First-principles data

According to r²SCAN+rVV10, the reaction Zn-O-H* + TiCl4 → Zn-O-TiCl3* + HCl (next cycle's ligand exchange; following O-H* + ZnMe2 → O-ZnMe* + CH4 and then O-ZnMe* + H2O → O-Zn(OH)* + CH4; the grafted Zn is bonded to one O and one OH of the surface) on (101) surface of α-cristobalite SiO2 with 4.9 Q³ silanols per nm² (lateral cell size 1.63 nm²) (remark: other bonds change too; charges from the smooth valence density) has a Bader charge of the reacting O atom at the transition state of -1.24 e, a Bader charge of the reacting H atom at the transition state of 0.65 e, a Bader charge of the reacting Ti atom at the transition state of 2.11 e and a Bader charge of the reacting Cl atom at the transition state of -0.73 e.